First-principles data

the reaction AlCl3* → AlCl2* + Cl* on Ru(0001) was studied in r2SCAN+rVV10//rev-vdW-DF2 (remark: this method puts whole depositions too far uphill), where its ΔE of reaction with adsorbates at infinite separation equals -0.37 eV. Within optB88-vdW//rev-vdW-DF2, the reaction SiH2N(C(CH3)(NCH(CH3)2))(CH(CH3)2)* → SiHN(C(CH3)(NCH(CH3)2))(CH(CH3)2)* + H* on Co(0001) (remark: not checked against measurements) is found to have a ΔE of reaction with adsorbates at infinite separation of -0.16 eV. the reaction C2H2* → 2 CH* on Mo/N-terminated β-Mo2N(001) was studied in r2SCAN+rVV10//rev-vdW-DF2 (remark: not checked against measurements), where its ΔE of reaction with adsorbates at infinite separation equals -1.10 eV. the reaction MoO2(C2H5)Cl* + H* → MoO2Cl* + C2H6* on Mo(110) was studied in rev-vdW-DF2 (remark: this method puts whole depositions too far uphill), where its ΔE of reaction with adsorbates at infinite separation equals 0.41 eV. the surface step cyclo[CH(SiH3)CHCHCHCH]* → (Cp)* + SiH3* on the Ru/Si-terminated CsCl-type RuSi(110) surface was studied in rev-vdW-DF2 (remark: not checked against measurements), where its ΔE of reaction with adsorbates at infinite separation equals 0.24 eV. The reaction Si-H* + SiCl4 → Si-Cl* + SiHCl3 on Si(100)-(2×1), with one H on each dimer atom (1.18 nm² cell) was studied in HSE06-D3(BJ)//r2SCAN+rVV10 (remark: not checked against measurements), where its ΔE, separated reactants → adsorbed products equals -0.54 eV, its ΔEr for non-interacting reactants going to non-interacting products equals -0.13 eV and its byproduct desorption energy, E_des equals 0.41 eV. hydrogen transfer from adsorbed Ta(NH3)Cl3 to the N-terminated ε-TaN(10-11) surface to form adsorbed Ta(NH2)Cl3 was studied in r2SCAN+rVV10//rev-vdW-DF2 (remark: this method puts whole depositions too far uphill), where its ΔE of reaction with adsorbates at infinite separation equals -1.33 eV. Within r2SCAN+rVV10, the reaction Si2H5* → SiH* + SiH4(g) (elimination from an adsorbed fragment; the group's SiH3 leaves with one of its own H atoms) at two bonded surface atoms (Ge-Si2H5 and Ge-H) on otherwise hydrogen-terminated Ge(110) surface (surface cell area 1.36 nm²) (remark: not checked against measurements) is found to have a reaction energy ΔEr to the isolated products of 1.99 eV, a ΔEr to the adsorbed product state, prior to desorption of 1.77 eV and an E_des (product) of 0.22 eV.